Computed values

LaRh6AlGe3 [P-6m2] (elements: metals) was studied in DFT-r2SCAN, where its energy of the cheapest swap of two unlike atoms equals 0.26 eV.

Within DFT-r2SCAN, hexagonal Fe6NbGe6 [P6/mmm] is found to have an energy of the cheapest swap of two unlike atoms of 2.36 eV.

Within DFT-r2SCAN, hexagonal YLu3 [P63/mmc] is found to have an energy of the cheapest swap of two unlike atoms of 0.01 eV.

Within DFT-r2SCAN, orthorhombic CuHo3Si2 [Pnma] is found to have an energy of the cheapest swap of two unlike atoms of 1.03 eV.

Within DFT-r2SCAN, ZrPd5Ge [P4/mmm] is found to have an energy of the cheapest swap of two unlike atoms of 2.60 eV.

Within DFT-r2SCAN, Y2MgO [R-3m] is found to have an energy of the cheapest swap of two unlike atoms of 1.14 eV.

monoclinic Bi2Ba [P21/m] was studied in r2SCAN+rVV10, where its energy of the cheapest swap of two unlike atoms equals 2.30 eV.

cubic GaVCo2 [Fm-3m] (elements: metals) was studied in DFT-r2SCAN, where its energy of the cheapest swap of two unlike atoms equals 1.39 eV.

Within DFT-r2SCAN, trigonal Nb2ZnBa3O9 [P-3m1] is found to have an energy of the cheapest swap of two unlike atoms of 1.20 eV.

orthorhombic CuBiS [Pnma] was studied in DFT-r2SCAN, where its energy of the cheapest swap of two unlike atoms equals 0.96 eV.

monoclinic SnHgSe [P21/m] was studied in r2SCAN+rVV10, where its energy of the cheapest swap of two unlike atoms equals 0.53 eV.

Within DFT-r2SCAN, monoclinic GaCo2Fe8 [C2/m] (elements: metals) is found to have an energy of the cheapest swap of two unlike atoms of -0.04 eV.

Within DFT-r2SCAN, tetragonal Fe5Si2B [I4/mcm] is found to have an energy of the cheapest swap of two unlike atoms of 0.61 eV.

Within DFT-r2SCAN, half-Heusler ScPdSb [F-43m] is found to have an energy of the cheapest swap of two unlike atoms of 5.82 eV.

rhombohedral IrFe3Si4 [R3] was studied in DFT-r2SCAN, where its energy of the cheapest swap of two unlike atoms equals -0.10 eV.

Within DFT-r2SCAN, RbLiSe [P4/nmm] is found to have an energy of the cheapest swap of two unlike atoms of 2.25 eV.

CuZnGaS3 [I-42d] (elements: metals) was studied in DFT-HSE06, where its energy of the cheapest swap of two unlike atoms equals 0.31 eV.

tetragonal Pt5Pd2Fe [I4/mmm] was studied in DFT-r2SCAN, where its energy of the cheapest swap of two unlike atoms equals 0.10 eV.

monoclinic CuSi2Sb3 [Cc] was studied in DFT-r2SCAN, where its energy of the cheapest swap of two unlike atoms equals 0.22 eV.

orthorhombic CdAg2SiSe4 [Pmn21] was studied in DFT-HSE06, where its energy of the cheapest swap of two unlike atoms equals 0.19 eV.

tetragonal Ni2CaSi2 [I4/mmm] was studied in DFT-r2SCAN, where its energy of the cheapest swap of two unlike atoms equals 1.76 eV.

tetragonal InCdAgS3 [I-42d] (elements: metals) was studied in DFT-r2SCAN, where its energy of the cheapest swap of two unlike atoms equals 0.27 eV.

Within DFT-HSE06, tetragonal Ag2BaGeS4 [I-42m] is found to have an energy of the cheapest swap of two unlike atoms of 1.47 eV.

Within DFT-r2SCAN, hexagonal SrLiP [P63/mmc] (elements: metals) is found to have an energy of the cheapest swap of two unlike atoms of 1.79 eV.